## rock salt GaP
PET-OMAD-S (machine-learned potential) results
shear modulus (Hill average): 30.81 GPa
Young's modulus (Hill average): 82.33 GPa
energy relative to the zinc blende structure: 340.6 meV/atom
Poisson's ratio (Hill average): 0.336
longitudinal speed of sound in a polycrystal: 4.958 km/s
transverse speed of sound in a polycrystal: 2.464 km/s
experiment: GaP (F-43m): shear modulus = 56.5 GPa, Young's modulus = 140 GPa, Poisson's ratio = 0.31 (single crystal), longitudinal speed of sound = 6.3 km/s, transverse speed of sound = 3.75 km/s